{"compound": "triclinic CH₂As₄", "space_group": "P1, No. 1", "method": "GAM", "direction-averaged hole mass m_h (harmonic mean) [m0]": 0.943}
{"compound": "tetragonal AuGaTeSe", "space_group": "P4mm, No. 99", "system": "cell parameters taken from AuInTeSe", "method": "TPSS", "average DOS within approximately ±0.2 eV of the Fermi level [states/eV per atom]": 0.468}
{"compound": "orthorhombic HfZrCr₆N₈", "space_group": "Fmmm, No. 69", "method": "PBEsol", "remark": "not the ground state", "V/N [Å3/atom]": 9.5}
{"compound": "SnCdS2", "space_group": "P-3m1", "system": "on the lattice of SnHgS2", "method": "PBEsol", "bulk modulus B [GPa]": 19}
{"compound": "tetragonal BaCu₂O₂", "space_group": "I4₁/amd, No. 141", "system": "under biaxial strain of +3% in the (001) plane, other dimensions fixed", "method": "r²SCAN", "remark": "doubtful", "d_min(Ba–first shell) [Å]": 2.664}
{"compound": "orthorhombic Cr₂Te₂BrI", "space_group": "Pmm2, No. 25", "system": "spin polarization neglected", "method": "LDA", "remark": "doubtful: it includes the strain energy of another functional's geometry", "E − E(FM start) [meV per Cr atom]": 827.8}
{"compound": "orthorhombic ZrTiIr", "space_group": "Imma, No. 74", "system": "(001) in-plane biaxial strain of -1%", "method": "PBEsol+DMFT", "max. long-lived d moment (PM state) [μB]": 0.118, "largest unscreened (instantaneous) d-shell local moment [μB]": 1.603, "quasiparticle mass enhancement factor m*/m_b": 1.078}
{"compound": "rhombohedral NiZrO₃", "space_group": "R3̄, No. 148", "method": "rigid-ion Morse (force field)", "remark": "without LO-TO splitting", "top zone-centre optical mode [cm^-1]": 789}